Crystal  Method  Remark  ΔH(298 K) of reaction [eV]
ruthenium film growth reaction RuCl₄(g) + 2 CH₃OH(g) → Ru(s) + 2 HCHO(g) + 4 HCl(g)  CCSD(T) with measured sublimation enthalpies  -  -1.02
the reaction Ta(N(CH3)2)5(g) + 3 Al(CH3)3(g) → Al3Ta(s) + 5 CH3NCH2(g) + 2 C2H6(g) + 5 CH4(g)  ωB97M(2) with measured sublimation enthalpies and rev-vdW-DF2's formation energy of the solid  the same calculation in ωB97M-V missed its lab check  1.65